Computed values

crystal	case	theory	remark	min. Ru-Ru bond distance [Å]	maximum bond distance r_max(Ru–Ru) [Å]	bond length between surface Ru and adsorbate Cl [Å]
clean Ru(0001) surface	surface Ru atom (bonded to 9 Ru, and to Cl of the adsorbate; level with the adsorbate-free surface's top heavy atom; one of 9 alike) beside reacted PCl3 (split into P (on Ru) and 3 × Cl (on Ru)), adsorbate coverage of 0.99 per nm²	r2SCAN+rVV10	other products may be lower	2.57	2.73	2.49